Task: estimate the r2SCAN meta-GGA result for TmRhGe [Pnma].
Answer: compression modulus 136 GPa

Q: What does r2SCAN+rVV10 give for NaBiSe2 [R-3m]?
A: The compression modulus is 41 GPa.

Task: estimate the r2SCAN meta-GGA result for CdZn3In2Al2As4S4 [Cmm2].
Answer: compression modulus 66 GPa

Task: estimate the r2SCAN+rVV10 result for CsCu3S2 [P-3m1].
Answer: compression modulus 21 GPa

Q: What does r2SCAN meta-GGA give for Mo5N3 [P63/mmc]?
A: The compression modulus is 337 GPa.

Task: estimate the r2SCAN meta-GGA result for Ca5EuMn2N6 [Pm].
Answer: compression modulus 86 GPa

Q: What does r2SCAN meta-GGA give for GaTi2GeTe2 [P-4m2]?
A: The compression modulus is 86 GPa.

Task: estimate the r2SCAN meta-GGA result for Zn2Ti5N4 [P-3m1].
Answer: compression modulus 188 GPa

Q: What does r2SCAN+rVV10 give for Na2Zn11S12 [P-3m1]?
A: The compression modulus is 64 GPa.

Q: What does DFT (PBEsol) give for Y4Hf6Ga2N5 [C2/m]?
A: The compression modulus is 147 GPa.

Q: What does r2SCAN+rVV10 give for Na2Sn3O7 [P-1]?
A: The compression modulus is 77 GPa.

Q: What does r2SCAN meta-GGA give for nickel metasilicate [P21/c]?
A: The compression modulus is 127 GPa.

Q: What does r2SCAN+U give for K3WO5 [Pnma]?
A: The compression modulus is 27 GPa.

Q: What does r2SCAN+U give for CoHf4(AsO4)6 [R-3]?
A: The compression modulus is 88 GPa.

Task: estimate the r2SCAN meta-GGA result for Os3Te2Se6 [R-3].
Answer: compression modulus 93 GPa

Q: What does r2SCAN+rVV10 give for rock-salt magnesium telluride?
A: The compression modulus is 52 GPa.